{"formula": "chalcopyrite copper gallium ditelluride", "xc": "DFT (PBEsol)", "lowest optical phonon at the zone centre (negative if imaginary) [cm⁻¹]": 55.72}
{"formula": "GaBrI2", "sg": "P-1", "case": "at a pressure of 2 GPa", "xc": "HSE06+D3", "lowest optical phonon at the zone centre (negative if imaginary) [cm⁻¹]": 31.15}
{"formula": "CoYSi", "sg": "P4/nmm", "xc": "PET-OMat-S (machine-learned potential)", "lowest optical phonon at the zone centre (negative if imaginary) [cm⁻¹]": 135.2}
{"formula": "PtPdRhZr", "sg": "Pmmm", "xc": "DFT (PBEsol)", "lowest optical phonon at the zone centre (negative if imaginary) [cm⁻¹]": 132.7}
{"formula": "NaSnGaF6", "sg": "P312", "xc": "DFT (r2SCAN)", "lowest optical phonon at the zone centre (negative if imaginary) [cm⁻¹]": -27.46, "mean electronic relative permittivity": 2.574, "long-wavelength refractive index (mean over directions)": 1.604, "birefringence (extraordinary less ordinary index)": 0.012}
{"formula": "MoHfSe2Te2", "sg": "P3m1", "xc": "rVV10", "lowest optical phonon at the zone centre (negative if imaginary) [cm⁻¹]": 23.46}
{"formula": "AlInSc2N4", "sg": "R3m", "xc": "DFT (PBEsol)", "lowest optical phonon at the zone centre (negative if imaginary) [cm⁻¹]": 112.0, "mean electronic relative permittivity": 9.081, "long-wavelength refractive index (mean over directions)": 3.014}
{"formula": "Zn4Cd2S3Te3", "sg": "P3m1", "xc": "DFT (r2SCAN)", "lowest optical phonon at the zone centre (negative if imaginary) [cm⁻¹]": 20.41, "mean lattice thermal conductivity at 300 K [W/(m K)]": 2.886, "lattice thermal conductivity across the c axis at 300 K [W/(m K)]": 3.380, "mean lattice thermal conductivity at 300 K with a single isotope of each element [W/(m K)]": 2.936}
{"formula": "OsTeSe", "sg": "Pmn2_1", "xc": "DFT (r2SCAN)", "lowest optical phonon at the zone centre (negative if imaginary) [cm⁻¹]": 100.4, "mean lattice thermal conductivity at 300 K [W/(m K)]": 21.73, "mean lattice thermal conductivity at 300 K with a single isotope of each element [W/(m K)]": 23.29}
{"formula": "Sn2AlMgBa", "sg": "I-4m2", "case": "+0.75% shear deformation between [001] and [100]", "xc": "DFT (PBEsol)", "lowest optical phonon at the zone centre (negative if imaginary) [cm⁻¹]": 47.12}
{"formula": "Ta3WCo2", "sg": "Fmm2", "xc": "DFT (PBEsol)", "lowest optical phonon at the zone centre (negative if imaginary) [cm⁻¹]": 91.08}
{"formula": "barium aluminum tantalate (Ba2AlTaO6)", "sg": "Fm-3m", "xc": "DFT (r2SCAN)", "lowest optical phonon at the zone centre (negative if imaginary) [cm⁻¹]": 140.6}